cubic Al2Sc6O(111) slab (space group Fm-3m), 20.2 Å film by HSE06 hybrid DFT (remark: doubtful: it includes the strain energy of another functional's geometry) -> surface formation energy 1.33 J/m^2
rhombohedral Zn3Cu2Rh2(0001) slab (space group R-3m), 12.0 Å film by MACE-MPA-0 (machine-learned potential) -> surface formation energy 1.29 J/m^2
B2 VRu (space group Pm-3m), (110) surface, 4.2 Å film by r2SCAN meta-GGA -> surface formation energy 2.43 J/m^2
cubic IrPbNaH6(110) slab (space group F-43m), 10.4 Å film by SCAN (remark: doubtful: it includes the strain energy of another functional's geometry) -> surface formation energy 0.26 J/m^2
BaIr4Si4 (space group I4/m), (001) surface, 8.2 Å film by HSE06 hybrid DFT (remark: doubtful: it includes the strain energy of another functional's geometry) -> surface formation energy 1.70 J/m^2
Po (space group Pm-3m), (311) surface, 7.0 Å film by HSE06 hybrid DFT (remark: doubtful: it includes the strain energy of another functional's geometry) -> surface formation energy 0.28 J/m^2
Pd3AgCu2 (space group P-3m1), (10-10) surface, 9.4 Å film by PET-OMAD-S (machine-learned potential) -> surface formation energy 1.66 J/m^2
trigonal MnTiBa2Se6(10-10) slab (space group P-3m1), 18.0 Å film by DFT-LDA (remark: not the ground state; doubtful: it includes the strain energy of another functional's geometry) -> surface formation energy 0.42 J/m^2